DFT results

* CsNaBr2 in R-3m, at 3 GPa: HSE06+BSE RI at 589 nm (incl. excitons) 1.928
* lutetium orthoaluminate (LuAlO3) in R-3c: HSE06+BSE RI at 589 nm (incl. excitons) 2.075; vs lab value: LuAlO3 (Pnma): refractive index = 1.94 (single crystal, at 365 nm, Ce-activated)
* zinc-blende aluminum monophosphide in F-43m, +2% uniaxial strain along [110], other dimensions held: HSE06+BSE RI at 589 nm (incl. excitons) 3.119; vs lab value: unstrained AlP (zincblende, F-43m): refractive index = 3 (at 500 nm)
* CsRb2At3 in P-3m1, +1% biaxial strain in the (0001) plane, other dimensions held: HSE06+BSE RI at 589 nm (incl. excitons) 2.050